tetragonal MnAl (space group P4/mmm, #123) / PBEsol+DMFT / maximum dynamically screened moment of a d shell in the paramagnetic state: 2.279 μB / largest instantaneous d-shell moment m_inst: 2.769 μB
tetragonal Rb2NiBr5 (space group I4mm, #107) / PET-OMat-S (machine-learned potential) / average volume per atom: 36 Å^3/atom
tetragonal Zr4VC4 (space group I4/m, #87) / r²SCAN / C13: 83.24 GPa / C33: 422.3 GPa / C44: 121.7 GPa / maximum site-projected spin moment: 0.959 μB / νH: 0.203 / polycrystalline longitudinal sound velocity: 7.634 km/s
trigonal Co2NiAl3 (space group P3m1, #156) / v2-sregTM / magnetic moment: 0.6 μB/atom